Simulation summary

According to optB88-vdW, a Si atom occupying a Ti lattice site (SiTi) in InTi₃N in Pm-3m, cubic (sublattice concentration 1/24) (remark: doubtful) has a net spin magnetisation per cell of 0.007 μB.
According to mBEEF, Pd substituting for B in cubic BAs in F-43m (1 in 27) (remark: doubtful) has a net spin magnetisation per cell of 0.180 μB and a largest local magnetic moment (spin contribution) of 0.045 μB.
According to EV93, a neutral Zn vacancy (site 8 of 8) in Zn8S3Te5 in Pm (32-atom cell) (remark: doubtful: the moment doesn't fit the electron count, so bands are partly filled on this k-mesh) has a net spin magnetisation per cell of 0.556 μB and a largest local magnetic moment (spin contribution) of 0.153 μB.
At the WC level, a neutral Al-on-P antisite (site 1 of 3) in Ga6Al2P3As5 in Pm (32-atom cell) (remark: doubtful) shows a net spin magnetisation per cell of 0.075 μB.
According to AM05, a Ru atom occupying a Bi lattice site (RuBi) in Bi₂O₂Se in I4/mmm, tetragonal (10% Ru doping) has a net spin magnetisation per cell of 1 μB and a largest local magnetic moment (spin contribution) of 0.690 μB.
At the rev-vdW-DF2 level, a neutral B vacancy (site 3 of 5) in LiB6C in Amm2 (64-atom cell) (remark: doubtful) shows a net spin magnetisation per cell of 0.327 μB and a largest local magnetic moment (spin contribution) of 0.029 μB.
At the DFT (r2SCAN) level, the neutral Ta vacancy (VTa) in TaLi₃O₄ in C2/m, monoclinic (48-atom supercell) shows a net spin magnetisation per cell of 5 μB and a largest local magnetic moment (spin contribution) of 0.991 μB.
At the r2SCAN+D3(BJ) level, a neutral O vacancy (site 1 of 7) in Sr2V2O7 in P-1 (44-atom cell) shows a net spin magnetisation per cell of 2 μB and a largest local magnetic moment (spin contribution) of 0.692 μB.
According to DFT (PBEsol), a Ti atom occupying an As lattice site (TiAs) in NaFr₂AsBr₆ in Fm-3m, cubic (sublattice concentration 1/4) has a net spin magnetisation per cell of 1 μB and a largest local magnetic moment (spin contribution) of 0.891 μB.
According to hybrid DFT (HSE06), a neutral P vacancy (site 1 of 5) in In5GaP5As in Pmm2 (24-atom cell) (remark: doubtful) has a net spin magnetisation per cell of 0.000 μB and a largest local magnetic moment (spin contribution) of 0.001 μB.
At the DFT (r2SCAN) level, the neutral Cs vacancy (VCs) in Dion–Jacobson layered perovskite Nb₂BiCsO₇ (44-atom supercell) shows a net spin magnetisation per cell of 1 μB and a largest local magnetic moment (spin contribution) of 0.182 μB.
At the DFT (PBEsol) level, the neutral F vacancy (VF) in K₄H₃F in I4/mmm, tetragonal (32-atom supercell) shows a net spin magnetisation per cell of 1 μB and a largest local magnetic moment (spin contribution) of 0.011 μB.
According to DFT (PBEsol), neutral H at an interstitial site (Hᵢ) in IrSc₆O₁₂ in R-3, rhombohedral (38-atom supercell) has a net spin magnetisation per cell of 5 μB and a largest local magnetic moment (spin contribution) of 1.116 μB.
At the DFT (PBEsol) level, an O atom occupying a P lattice site (OP) (site 4 of 5) in AlGa₅P₅As in P1, triclinic (sublattice concentration 1/10) (remark: doubtful) shows a net spin magnetisation per cell of 0.405 μB and a largest local magnetic moment (spin contribution) of 0.122 μB.
At the DFT (r2SCAN) level, Se substituting for P (site 5 of 5) in Ba2P7I in P21/m (1 in 28) shows a net spin magnetisation per cell of 1 μB and a largest local magnetic moment (spin contribution) of 0.187 μB.
At the hybrid DFT (HSE06) level, a Ga atom occupying a Cd lattice site (GaCd) in AlCdAgTe₃ in Cm, monoclinic (sublattice concentration 1/6) (remark: doubtful) shows a net spin magnetisation per cell of 0.500 μB and a largest local magnetic moment (spin contribution) of 0.127 μB.
According to TASK, the neutral I vacancy (VI) (next to 2 Ca and 1 Cd) in CdCa₂I₆ in C2/m, monoclinic (27-atom supercell) has a net spin magnetisation per cell of 1 μB and a largest local magnetic moment (spin contribution) of 0.273 μB.
At the PBEsol+SOC level, the neutral Ba vacancy (VBa) in In₂BaO₄ in Fd-3m, cubic (28-atom supercell) shows a net spin magnetisation per cell of 1.996 μB, a largest local magnetic moment (spin contribution) of 0.392 μB and a largest single-atom μ_orb (magnitude) of 0.003 μB.
According to AK13, the neutral O vacancy (Vac_O) (next to 2 Sb and 1 V) in SbVO₄ in I4₁md, tetragonal (24-atom supercell) has a net spin magnetisation per cell of 6 μB and a largest local magnetic moment (spin contribution) of 1.907 μB.
According to DFT (r2SCAN), a Ni atom occupying an Ag lattice site (NiAg) in ZnAgRbSe₂ in C2/m, monoclinic (sublattice concentration 1/6) has a net spin magnetisation per cell of 1 μB and a largest local magnetic moment (spin contribution) of 0.915 μB.
At the DFT (PBEsol) level, the neutral Zn vacancy (VZn) (site 2 of 6) in ordered Cd₀.₂₅Zn₀.₇₅O in Pm, monoclinic (32-atom supercell) (remark: doubtful: the moment doesn't fit the electron count, so bands are partly filled on this k-mesh) shows a net spin magnetisation per cell of 1.44 μB and a largest local magnetic moment (spin contribution) of 0.301 μB.
According to DFT (r2SCAN), a Ge atom occupying an Al lattice site (GeAl) (next to 3 P and 1 Sb) in ordered AlP₀.₂As₀.₂Sb₀.₆ in R3m, rhombohedral (sublattice concentration 1/20) (remark: doubtful: the moment doesn't fit the electron count, so bands are partly filled on this k-mesh) has a net spin magnetisation per cell of 0.556 μB and a largest local magnetic moment (spin contribution) of 0.091 μB.
At the r2SCAN+rVV10 level, a neutral Sc-on-In antisite (ScIn) (site 1 of 2) in In₂ScNaCl₆ in R3, rhombohedral (30-atom supercell) (remark: doubtful: the cells may be in different spin or electronic states, so their differences needn't come from the stated change) shows a net spin magnetisation per cell of 2 μB and a largest local magnetic moment (spin contribution) of 0.575 μB.
At the mBEEF level, a Sn atom occupying a Sb lattice site (SnSb) in ScSbO₄ in I4₁md, tetragonal (sublattice concentration 1/4) shows a net spin magnetisation per cell of 0.928 μB and a largest local magnetic moment (spin contribution) of 0.198 μB.
According to DFT-LDA, a Te atom occupying a Br lattice site (TeBr) in a sheet of YFBr₂ (sublattice concentration 1/18) has a net spin magnetisation per cell of 1 μB and a largest local magnetic moment (spin contribution) of 0.875 μB.
According to DFT (PBEsol), a Nb atom occupying an Al lattice site (NbAl) in CsCl-type AlFe (sublattice concentration 1/16) (remark: doubtful) has a net spin magnetisation per cell of 9.176 μB.
According to DFT (r2SCAN), a F atom occupying an O lattice site (FO) (4-fold site) in FeRbS₂O₈ in P-3, trigonal (sublattice concentration 1/24) (remark: not the ground state) has a net spin magnetisation per cell of 14 μB and a largest local magnetic moment (spin contribution) of 3.941 μB.
According to DFT (r2SCAN), a Ti atom occupying a Ru lattice site (TiRu) (site 1 of 3) in high-temperature Ru₂Ge₃ (sublattice concentration 1/16) has a net spin magnetisation per cell of 2.011 μB and a largest local magnetic moment (spin contribution) of 0.721 μB.
According to DFT (PBEsol), an As atom occupying a S lattice site (AsS) (site 2 of 3) in AlPS₃Se in P1, triclinic (sublattice concentration 1/18) has a net spin magnetisation per cell of 1 μB and a largest local magnetic moment (spin contribution) of 0.338 μB.
At the r2SCAN+rVV10 level, the neutral Ba vacancy (VBa) in ZnBa₂O₂Cl₂ in C2/m, monoclinic (28-atom supercell) shows a net spin magnetisation per cell of 2 μB and a largest local magnetic moment (spin contribution) of 0.632 μB.
At the DFT (r2SCAN) level, a Co atom occupying a Ti lattice site (CoTi) in LT-PtTiGe (sublattice concentration 1/8) shows a net spin magnetisation per cell of 4.999 μB and a largest local magnetic moment (spin contribution) of 2.504 μB.
At the DFT (r2SCAN) level, a Co atom occupying a Cr lattice site (CoCr) in Cr₂MgTe₄ in I4₁/amd, tetragonal (sublattice concentration 1/8) shows a net spin magnetisation per cell of 21 μB and a largest local magnetic moment (spin contribution) of 3.285 μB.